First-principles data

Task: estimate the DFT-HSE06 result for monoclinic Cl₂GeH₂Si₃ [Pm, #6].
Answer: calculated energy band gap 2.5 eV

Task: estimate the DFT-r2SCAN result for cubic Cu₄Po₄Ti [P4̄3m, #215].
Answer: formation enthalpy -0.1 eV atom⁻¹

Task: estimate the DFT-r2SCAN result for BeAl2SiO6 [P-1].
Answer: formation enthalpy -3.1 eV atom⁻¹

Task: estimate the DFT-r2SCAN result for hexagonal AlHO₂ [P6₃/mmc, #194].
Answer: calculated density 3.27 g/cm3 and atomization energy per atom 5.37 eV atom⁻¹
Experiment gives AlHO2 (phase not stated) a density of 3.03 g/cm³.

Task: estimate the G0W0@r2SCAN result for orthorhombic KNOTi [Pca2₁, #29].
Answer: calculated direct QP gap (G₀W₀+SOC) 4.38 eV and calculated offset of the smallest direct gap above the band gap in G0W0 with SOC 0.08 eV

Q: What does r2SCAN+rVV10 give for tetragonal AlInPd₄ [P4/nmm, #129]?
A: The G is 55 GPa and the E is 148 GPa.

Task: estimate the r2SCAN+rVV10 result for the (203) surface of AgI [P4/nmm] (remark: perhaps lowered by a distortion).
Answer: γ_surf 0.3 J/m2

Task: estimate the DFT-r2SCAN result for tetragonal C₂Sm₂W [P4₂/mnm, #136].
Answer: V/N 17 Å³/atom

Q: What does r2SCAN+rVV10 give for tetragonal AsCTh₂ [I4̄2d, #122]?
A: The formation enthalpy is -0.9 eV atom⁻¹.

Q: What does DFT-r2SCAN give for trigonal Au₇K₄Mg [P3̄m1, #164]?
A: The V/N is 23 Å³/atom.

Q: What does DFT-HSE06 give for AcMg3Sb3 [R-3]?
A: The calculated energy band gap is 1.4 eV.

Task: estimate the the study of doping limits (r2SCAN, against HSE06's band edges) result for monoclinic Ca₈O₃₁Ta₁₆ [Pm, #6].
Answer: p-type Fermi-level pinning energy above the valence-band maximum -1.14 eV and depth of the n-type pinning level below the bottom of the conduction band 1.51 eV